Calculated properties

Calculations on LaPtCu₄ intermetallic [P6̄m2, No. 187] (lattice parameters set to SrPtCu₄ values) with DFT-r2SCAN yield a mean distance to the nearest neighbour of 2.614 Å and a mean distance from the La site to its 18 nearest neighbours of 3.226 Å.
With DFT-PBEsol, we obtain for ScMgAu₂ intermetallic [P4/mmm, No. 123] (remark: doubtful) a mean Fermi velocity of 6.410 10⁵ m/s.